tetragonal Zr3GeO8 (101)/trigonal Si3N4 (10-10) heterojunction by r2SCAN+rVV10 with HSE06 band edges -> valence band offset (Zr3GeO8 relative to Si3N4) -1.77 eV, conduction band offset (Zr3GeO8 relative to Si3N4) -2.19 eV
monoclinic Sc2Si2O7 (010)/hexagonal BeO (10-10) heterojunction by r2SCAN+rVV10 with HSE06 band edges -> valence band offset (Sc2Si2O7 relative to BeO) -0.24 eV, conduction band offset (Sc2Si2O7 relative to BeO) -3.45 eV
half-Heusler TaRuSb (110)/zinc-blende AlSb (110) heterojunction by r2SCAN+rVV10 with HSE06 band edges -> valence band offset (TaRuSb relative to AlSb) 0.49 eV, conduction band offset (TaRuSb relative to AlSb) 0.18 eV
I-42d CdSnP2(110) on I-42d ZnSnAs2(110) by r2SCAN+rVV10 with HSE06 band edges (remark: not checked against measurements) -> valence band offset (CdSnP2 relative to ZnSnAs2) -0.43 eV, conduction band offset (CdSnP2 relative to ZnSnAs2) 0.12 eV